Computed values

We ran PBEsol on the (100) facet of Ni12B3P (Pm, monoclinic) (nonmagnetic calculation) and found that its specific surface energy is 2.56 J/m².

We ran r²SCAN on the (111) facet of ditantalum nitride (P4_2/mnm, tetragonal) and found that its specific surface energy is 2.16 J/m².

When the (110) facet of NiAlSi (F-43m, cubic) (nonmagnetic calculation) is calculated with r²SCAN, the specific surface energy is 1.79 J/m².

We ran r²SCAN on Al2Si2O7 (C2/c, monoclinic) (temperature: 300) and found that its κL,c(300 K) from DFT (r2SCAN) + phonon BTE is 23.04 W/m·K.

We ran HSE06 on Ca3Lu2Ta2Mo3O20 (P2/c, monoclinic) and found that its magnetization M is 0.00 Bohr magnetons per atom.

When TlIn5P6 (P31m) is calculated with r²SCAN+rVV10, the shear modulus is 32 GPa and the Young modulus is 84 GPa.

When RePt2 (P-3m1) is calculated with LDA, the enthalpy of formation is -0.08 eV per atom.

We ran HSE06 on CdBe4Te5 (P-4m2, tetragonal) and found that its calculated minimum direct band gap is 2.30 eV.